DFT results

We ran DD-RSH-CAM (Thomas-Fermi range) on amorphous In-Al-Zn-O (In:Al:Zn = 1:1:1) (remark: a learned potential made the glass; not checked against measurements; this method's gaps are too wide, to judge by measurements on In-Ga-Zn oxides; larger cells give narrower gaps) and found that its calculated electronic band gap, tail states included is 4.79 eV. When amorphous ternary In-Hf-O oxide, In:Hf = 5:1 by atom count is calculated with r2SCAN (remark: a learned potential made the glass; not checked against measurements; this method's gaps are too narrow, to judge by measurements on In-Ga-Zn oxides; larger cells give narrower gaps), the calculated electronic band gap, tail states included is 1.59 eV. When am-MgAl2O4 is calculated with HSE06 on r2SCAN+rVV10 cells (remark: a learned potential made the glass), the calculated HOMO-LUMO gap, band tails counted is 5.33 eV. We ran HSE06 on amorphous In-Si oxide (In:Si = 14:1) (remark: a learned potential made the glass; not checked against measurements; this method's gaps are too narrow, to judge by measurements on In-Ga-Zn oxides; larger cells give narrower gaps) and found that its calculated electronic band gap, tail states included is 2.09 eV.